{"compound": "Fe4Ta4Si7", "space_group": "I4/mmm, No. 139", "system": "(110) surface, outermost layer 2 Si, subsurface Ta", "method": "r2SCAN", "E_vac − E_F [eV]": 4.96}
{"compound": "Ga2MgSc", "space_group": "P4/mmm, No. 123", "system": "(001) surface, outermost layer ScMg, subsurface 2 Ga", "method": "r2SCAN", "E_vac − E_F [eV]": 4.14}
{"compound": "skutterudite Pt4BaGe12", "system": "(110) surface, outermost layer a half-occupied layer of Ge, subsurface 2 Ge", "method": "r2SCAN", "E_vac − E_F [eV]": 4.55}
{"compound": "CrSi2-type niobium digermanide", "system": "(10-10) surface, outermost layer 2 Ge, subsurface Ge", "method": "r2SCAN", "E_vac − E_F [eV]": 4.55}
{"compound": "Co2LuGe2", "space_group": "I4/mmm, No. 139", "system": "(001) surface, outermost layer Lu, subsurface Ge", "method": "r2SCAN", "E_vac − E_F [eV]": 2.93}
{"compound": "Sc4Pd3Cu", "space_group": "P4/mmm", "system": "(100) surface, ending in 4 Sc over Pd3Cu", "method": "r2SCAN", "E_vac − E_F [eV]": 3.51}
{"compound": "Bi2ZnSr", "space_group": "I4/mmm, No. 139", "system": "(001) surface, outermost layer 2 Bi, subsurface Sr", "method": "r2SCAN+rVV10", "E_vac − E_F [eV]": 4.98}
{"compound": "CoLaGe3", "space_group": "I4mm, No. 107", "system": "(101) surface, outermost layer a half-occupied layer of La, subsurface Ge", "method": "r2SCAN", "E_vac − E_F [eV]": 2.99}
{"compound": "Mg7In", "space_group": "I4/mmm", "system": "(001) surface, ending in 2 Mg over MgIn", "method": "r2SCAN", "E_vac − E_F [eV]": 3.82}
{"compound": "C40 chromium disilicide", "space_group": "P6222, No. 180", "system": "(10-11) surface, outermost layer Si, subsurface CrSi", "method": "r2SCAN", "E_vac − E_F [eV]": 4.77, "experiment": "CrSi2 (P6222): work function 3.9 eV (approximate mid-value of reported values)"}
{"compound": "SrAl2Si2", "space_group": "P-3m1", "system": "(10-11) surface, ending in Al over Si", "method": "r2SCAN", "E_vac − E_F [eV]": 3.46}
{"compound": "TiSb2 (titanium diantimonide)", "space_group": "I4/mcm, No. 140", "system": "(101) surface, outermost layer Sb, subsurface Ti", "method": "r2SCAN", "E_vac − E_F [eV]": 4.31}
{"compound": "V5Ge3", "space_group": "P63/mcm", "system": "(0001) surface, ending in half a plane of V over V3Ge3", "method": "r2SCAN", "E_vac − E_F [eV]": 3.67}
{"compound": "CrB-type PdZr", "system": "(001) surface, outermost layer PdZr, subsurface PdZr", "method": "r2SCAN", "E_vac − E_F [eV]": 3.93}
{"compound": "delta-chromium", "system": "(100) surface, outermost layer 3 Cr, subsurface Cr", "method": "r2SCAN", "E_vac − E_F [eV]": 4.89, "experiment": "Cr (Im-3m): work function 4.46 eV (single crystal, (100) face)"}
{"compound": "Remeika phase Sn13Rh4La3", "system": "(100) surface, outermost layer La2Sn5, subsurface 2 Sn", "method": "r2SCAN", "E_vac − E_F [eV]": 3.58}
{"compound": "AlAuCa", "space_group": "Pnma, No. 62", "system": "(001) surface, outermost layer Ca, subsurface Au", "method": "r2SCAN", "E_vac − E_F [eV]": 2.87}
{"compound": "ZrI3", "space_group": "P63/mcm", "system": "(10-10) surface, ending in I over ZrI", "method": "r2SCAN+rVV10", "E_vac − E_F [eV]": 3.90}
{"compound": "Sn5Ir6B2", "space_group": "P-62m, No. 189", "system": "(10-11) surface, outermost layer Sn, subsurface Ir", "method": "r2SCAN", "E_vac − E_F [eV]": 4.63}
{"compound": "Ir3YB2", "space_group": "P6/mmm, No. 191", "system": "(10-10) surface, outermost layer YIr, subsurface B", "method": "r2SCAN", "E_vac − E_F [eV]": 4.75}
{"compound": "GaAgPdMg", "space_group": "F-43m, No. 216", "system": "(100) surface, outermost layer a half-occupied layer of PdAg, subsurface MgGa", "method": "r2SCAN", "E_vac − E_F [eV]": 4.24}
{"compound": "CrTi3C2As2", "space_group": "P3m1, No. 156", "system": "(0001) surface, outermost layer a half-occupied layer of As, subsurface Ti", "method": "r2SCAN", "E_vac − E_F [eV]": 5.66}
{"compound": "AuPt4U", "space_group": "F-43m, No. 216", "system": "(110) surface, outermost layer a half-occupied layer of Pt, subsurface UPt2Au", "method": "r2SCAN", "E_vac − E_F [eV]": 4.58}
{"compound": "PdIrMg4La2", "space_group": "Amm2, No. 38", "system": "(001) surface, outermost layer La, subsurface 2 Mg and Pd", "method": "r2SCAN", "E_vac − E_F [eV]": 2.72}